Calculated properties

Compound; System; Functional; Force pulling the GeH2 back (at 241.94 fs) [eV/Å]; Force pulling the GeH2 back (at 303.91 fs) [eV/Å]; Force pulling the GeH2 back (at 371.77 fs) [eV/Å]; Force pulling the GeH2 back (at 445.34 fs) [eV/Å]; Force pulling the GeH2 back (at 515.44 fs) [eV/Å]
(100) face of Si₀.₅Ge₀.₅, 2×1 reconstructed and covered with one hydrogen per dimer atom, after gaining 4.9 HCl units per square nanometer; recoil ejection of GeH2 from the surface, kick along the outward normal to the group GeH2 as a whole, which has 1 Ge-Si and 1 Ge-Ge bonds to the surface and whose Ge lies 3.36 Å below the highest atom, 1.22 nm² cell at 0 K, one trajectory after a recoil of 5.831 eV; r²SCAN molecular dynamics; -0.02; 0.14; 0.12; -0.01; 0.02